Simulation summary

DFT (PBEsol) predicts that neutral Fe on the Ge site (FeGe) in Ti₆FeGe₂ in #189 (27-atom cell) has an electronic DOS in a window of about ±0.4 eV centered on the Fermi energy of 1.155 states/eV per atom, a spin polarization ratio near the Fermi energy of 1.99 %, a total magnetic moment per cell of 1.075 μ_B and a maximum spin magnetic moment on a single atom of 1.102 μ_B.
r2SCAN meta-GGA gives substitutional S on the Se site (SSe) (5-fold site) in CaY₆Se₈ in #225 (12.5% S) an electronic DOS in a window of about ±0.4 eV centered on the Fermi energy of 0.256 states/eV per atom.